amorphous InGaZnO4, O atom (bonded to 2 Ga and 2 Zn; 3.98 Å from the defect) at interstitial H (charge -1; as a hydroxyl; nearest metals Zn at 2.1 Å, Ga at 2.4 Å, In at 2.5 Å, Zn at 2.6 Å and Zn at 2.7 Å) / LAK on r2SCAN geometries (remark: such values missed their lab check; a learned potential made the glass; metals trap two of the electrons, and in HSE06 such forms are almost never as stable as charge +1; includes a lasting rearrangement of the glass) / C_Q (e²qQ/h) of ¹⁷O: 2.28 MHz